Task: estimate the HISS result for a neutral nitrogen vacancy (V_N) (next to 1 Al and 3 Ga) in Al2GaN2P in P3m1, trigonal (24-atom cell).
Answer: density of electronic states g(E) within roughly 0.4 eV on either side of the Fermi level 0.115 states/eV per atom

Task: estimate the r2SCAN result for titanium incorporated on the calcium sublattice (Ti_Ca) in brownmillerite-type Al2Ca2O5 (1 in 8).
Answer: substitution energy E_sub 2.6 eV

Task: estimate the PBEsol result for the (100) Ag4Au3Sn2 surface in C2/m, monoclinic (8.9 Å film).
Answer: work function 4.5 eV

Q: What does r2SCAN give for the (001) Co2Ir surface in C2/m, monoclinic (11.6 Å film)?
A: The work function is 5.1 eV.